Compound	Symmetry	System	Functional	Result
cubic Cr2AuSe4	Fd-3m	-	HSE06 hybrid DFT	ΔH_f -0.61 eV/atom
orthorhombic RbSr2BiO5	Immm	(100) face, film thickness 4.2 Å	r²SCAN+D3(BJ)	surface formation energy 0.79 J/m²
orthorhombic YMn4Si2	Cmmm	(100) face, film thickness 9.6 Å	SevenNet-l3i5 (machine-learned potential)	surface formation energy 1.93 J/m²
Si2Se	-	neutral Si-on-Se antisite in a sheet, 24-atom cell	SCAN	E_vac − E_CBM 4.64 eV